Simulation summary

SnS-type GeS monolayer, at +2% strain along the zigzag axis with the other axis held, in a form that is relaxed from a start with the two planes slid opposite ways, and the metals close together between the chalcogens, on the polar form's lattice by DFT-LDA (remark: not checked against measurements) => energy difference ΔE relative to the polar phase 166.70 meV per 4-atom cell
adsorbate-free Al (111) facet, C atom (bonded to 3 F and C; one of 2 alike) of intact adsorbed hexafluoroacetylacetone (enol), at a coverage of 0.91/nm² by RPBE ΔSCF on r2SCAN+rVV10 geometries (remark: its lab check passed, but had no case like this) => C 1s binding energy (referenced to the Fermi level, calibrated to one measured line) 291.77 eV
dissociation of adsorbed HCOOH into adsorbed CHOH and O on CH2CHCH2-precovered Mo(321) (2.7 CH2CHCH2 per nm²), in-plane cell area 1.11 nm² by harmonic transition-state theory on rev-vdW-DF2 (remark: this method missed its lab check on clean surfaces' barriers) => log10(k_f/s⁻¹) at 200 °C 10.9, log10(k_f/s⁻¹) at 300 °C 11.2, log10(k_f/s⁻¹) at 400 °C 11.5, common logarithm of the rate constant of the back reaction in s⁻¹ per site, at 300 °C and unit coverages 2.1
hydrogen-terminated diamond(111), one H atom per top C, etch step (*C)3CH + Br(g) → (*C)3C• + HBr(g) (Br• taking H), surface area of 0.88 nm² per cell by r2SCAN+rVV10 (remark: the gas has taken charge in one state, which semilocal DFT tends to put too low; without the halogen atom's spin-orbit coupling) => zero-point energy correction to the pre-reaction adsorption energy 0 eV
the reaction AlH3(N(CH3)3)* → AlH2(N(CH3)3)* + H* on Al-terminated Al3Ta(110) precovered with 5.7 I per nm², 1.4 nm² cell by optB88-vdW//rev-vdW-DF2 (remark: the same calculation in rev-vdW-DF2 missed its lab check on clean surfaces' barriers; the layer rearranges into a higher form than its reference, and a lower one may exist; any barrier to entering the layer is left out) => E_a,app (from the gas-phase reactant) -1.34 eV
F occupying the oxygen site in underdense a-InGaZnO4 (ρ = 4.75 g cm⁻³), averaged over sites, E_F = CBM, ½F2 and ½O2 references by HSE06 (relaxed in HSE06) (remark: a learned potential made the glass; not checked against measurements; some of its traps are shallow in r2SCAN, and may ionise in a larger cell) => E_f (q = -1) -0.12 eV
Ta (P42/mnm, tetragonal), B trapped at a vacancy, minimum-energy Ta site, vacancies in thermal equilibrium, B2H6 and H2 each at 1 bar, with no compound allowed to form by RPBE on rescaled r2SCAN geometries (remark: not checked against measurements) => base-10 logarithm of the solid solubility of boron at 100 °C in atoms per matrix atom -6.8
elementary step cyclo[CCH2CH2CHCHCH2CHCH]* → cyclo[CCH2CH2CHCCH2CHCH]* + H* on the Rh(100) surface by rev-vdW-DF2 (remark: this method missed its lab check) => reaction barrier measured from the adsorbed reactant 0.29 eV
WO2Cl2 adsorbed on Si-terminated tetragonal WSi2(112) precovered with 8.0 Cl per nm², 1.24 nm² cell by rev-vdW-DF2 (remark: this method missed its lab check on clean surfaces; the surface itself rearranges; the layer rearranges into a higher form than its reference, and a lower one may exist; an adsorbed state may be short-lived; the layer has a lower arrangement that the search missed; may include a further rebuilding of the surface) => binding energy to the surface (negative if bound) -0.68 eV
SiO2/4H-SiC(11-20) structure after nitridation, Si atom (bonded to 1 H at 1.78 Å and 4 C at 1.90 to 1.95 Å; bonded to the added H; 6.8 Å into the 4H-SiC from the interface) at interstitial H (charge -1; 6.8 Å into the 4H-SiC from the interface) in a stack by r2SCAN ΔSCF on HSE06 geometries (remark: atoms' shifts narrowly missed their lab check; one small model of the interface; the frozen core made Si's shifts 12% too large in test molecules) => Si 2p core-level shift relative to the same atom in the defect-free structure -0.56 eV
N2(ads) on Ru(0001) with an initial acetylacetonate coverage of 2.5 per nm², 1.59 nm² cell, acac: acetylacetonate by rev-vdW-DF2 => net adsorbate charge (Bader partitioning of the electron density) -0.31 e, adsorption-induced work function change 0.17 eV, highest harmonic vibrational frequency of the adsorbate 2066 cm^-1
the reaction Si3H8* → SiH3SiH2* + SiH3* on Si-terminated Mo3Si(110) precovered with 3.0 CO per nm², 1.35 nm² cell by harmonic transition-state theory on rev-vdW-DF2 (remark: this method missed its lab check on clean surfaces' barriers; it may split as it lands) => log10(k_f/s⁻¹) at 200 °C 7.8, log10(k_f/s⁻¹) at 300 °C 8.7, log10(k_f/s⁻¹) at 400 °C 9.4
amorphous In-Ga oxide (In:Ga = 1:1), O atom (bonded to 1 In and 2 Ga at 1.84 to 2.05 Å), defect-free, quenched sample 8 by r2SCAN with semicore states (remark: such values missed their lab check; a learned potential made the glass) => nuclear quadrupole coupling constant C_Q of ¹⁷O 5.31 MHz
InAs, Sr-for-In substitution (Sr_In) by hybrid DFT (HSE06) (remark: unreliable, as a larger cell changes the relaxation energy greatly; this method missed its lab check on levels) => structural relaxation energy after a defect of charge -1 captures a hole 0.26 eV
a Ge dangling bond (backed by two Si and one Ge) near the interface of SiO2 on relaxed Si0.75Ge0.25(001), 0.9 Å into the Si0.75Ge0.25 from interface 1, total charge 0, reaction: Ge-H → bare Ge + H in a nearby bond by HISS (remark: one path at one site in one model; more than one step, with one saddle converged; the products have a lower arrangement; the same calculation in HSE06 missed its lab check) => reverse energy barrier 0.33 eV
GdScO3 (perovskite), (110)-oriented film under 0% biaxial strain, space group P-1, pseudocubic setting with a ≤ b by PBEsol on r2SCAN+rVV10 geometries (remark: this method missed its lab check) => electronic dielectric constant along a 4.93, ε^∞_bb 4.67, electronic (ion-clamped) permittivity along c 4.94
Si2N2O (Cmc21, orthorhombic), Ni-for-Si substitution (Ni_Si), charge -2, spin 1, about C1 symmetry, nucleus: Si with 1 O at 1.65 Å and 3 N at 1.65 to 1.76 Å, 2.99 Å from the atom with the most spin by hybrid DFT (HSE06) (remark: the isotropic part lacks core polarization) => A_iso(²⁹Si) 2.70 MHz, axial component b of the ²⁹Si hyperfine tensor (A∥ = a + 2b) -0.43 MHz
hydroxylated hexagonal La2O3(0001) (10.0 OH/nm²), C atom (in C3H8AlO2; bonded to 3 H and C; one of 2 alike) of the adsorbed product of the step O-AlMe(OiPr)* + H2O → O-Al(OH)(OiPr)* + CH4 (earlier: AlMe2(OiPr) monomer binds at O-H and loses Me as CH4), at a coverage of 0.83/nm² by r2SCAN on r2SCAN+rVV10 geometries (remark: one of several forms of this termination; the surface is metastable, as it has a lower form; the product may have lower forms; a little less sure, as it converged slowly) => final-state Bader charge of C, including the core-hole charge -1.11 e, increase in the adsorbate's Bader electron population with the core hole (an overestimate of the charge transfer) 0.10
shorted capacitor of tetragonal (P4mm) PbTiO3 (001) between Ru(0001) electrodes, 11 cation planes thick, ending in TiO2, hcp Ru strained to fit the film, abrupt single-domain model by TASK on r2SCAN+rVV10 geometries (remark: the same calculation in HSE06 missed its lab check; a band edge is near the Fermi level in r2SCAN+rVV10, so carriers may spill into the film; electrons in the film probably pin an interface's barrier) => electron Schottky barrier height with polarization pointing away from the interface 0.36 eV, electron injection barrier at the electrode to which the polarization points 0.11 eV, p-type SBH (polarization away from the interface) 2.19 eV, φ_Bp at the interface where P points from the film into the electrode 2.44 eV
monoclinic HfO2 (P21/c), W on Hf's site next to a vacancy of Hf, net spin 2 μB at charge +2 and 1 μB at charge +1 by DD-r2SCAN (remark: the same atoms are lower as another defect; the pair isn't bound at some charges) => configuration coordinate displacement ΔQ for the +2/+1 transition 3.73 amu^½ Å, max. atomic displacement, +2/+1 0.27 angstrom
organosilicate glass (SiCOH) with 25% of its bridges as Si-CH2-Si (Si32C16O48H32 model), reaction Si-O + H2S → Si-SH + H-O of one molecule with one Si-O bond, for one 1.63 Å Si–O bond selected for low transition-state energy, attacked Si coordinated by 3 O and 1 C, leaving O by 2 Si, Si–O–Si angle 138° by r2SCAN+rVV10 (remark: not checked against measurements; the glass is a bond-switching model) => pre-reactive complex energy relative to the separated reactants (free molecule and empty glass) -0.47 eV
substitutional F at a top-layer Al site of the Al-terminated NiAl(100) surface by BEEF-vdW on rescaled rev-vdW-DF2 geometries (remark: the same calculation in rev-vdW-DF2 missed its lab check on pure metals; metastable, as the impurity lies over 1 eV lower away from the site) => impurity segregation energy, E(this site) − E(same site type 5.7 Å deep) -1.98 eV
reaction Ti(N(CH3)2)2Cl* → Ti(N(CH3)2)Cl* + N(CH3)2* on Si/Ti-terminated C54-TiSi2(131) (axes a < b < c) by harmonic transition-state theory on RPBE//rev-vdW-DF2 => log10(k_f/s⁻¹) at 200 °C 2.2, log10(k_f/s⁻¹) at 300 °C 4.1, log10(k_f/s⁻¹) at 400 °C 5.5, common logarithm of the rate constant of the back reaction in s⁻¹ per site, at 300 °C and unit coverages 1.4
oxidative addition reaction RhCl(CO) + Cl2 → RhCl3(CO) in the gas phase by PW6B95-D3(BJ)//ωB97X-D3(BJ) (remark: the same calculation in ωB97M-V missed its lab check on transition metals' reaction enthalpies) => ΔH_rxn at 298 K -198.3 kJ/mol